DFT results

## P substituting for Si at the coincidence interface of B20 CoSi(001) with O-terminated α-quartz SiO2(0001), substituting for Si 3.1 Å from the interface plane, one solute atom per 1.54 nm², matched at 8:7 surface cells, rotated by 0°, SiO2 strained by 2.9% and 1.8%
r2SCAN meta-GGA results
remark: not checked against measurements; an idealized interface, with no sites tried inside the SiO2; the partner has distorted; r2SCAN probably overstates its magnetism; the host has moments that may be an artifact; the interface was relaxed in a higher electronic state
segregation energy E_seg (zero: solute substituting in bulk CoSi, negative: bound): -0.31 eV

## Si on Co sites at the coincidence-matched bcc Ta(110)/B20 CoSi(001) interface, substituting for Co 1.0 Å from the interface plane, one antisite atom per 1.15 nm², matched at 6:15 surface cells, rotated by 1°, Ta strained by 2.7% and -3.2%
r2SCAN meta-GGA results
remark: not checked against measurements; an idealized interface, with no sites tried inside the Ta; r2SCAN probably overstates its magnetism; the host has moments that may be an artifact; the interface was relaxed in a higher electronic state
segregation energy E_seg (zero: solute substituting in bulk CoSi, negative: bound): -1.46 eV